Computed values

Calculations on P_Si (site 7 of 10) in triclinic Sn2Si5 (P1, #1) (site fraction 1/20) with r2SCAN meta-GGA yield a density of states within about 0.4 eV of the Fermi level of 0.184 states/eV per atom.
Calculations on Si_Ga (14-fold site) in rhombohedral Ru3PtGa4 (R-3m, #166) (site fraction 1/16) with r2SCAN meta-GGA yield a density of states within about 0.4 eV of the Fermi level of 0.292 states/eV per atom.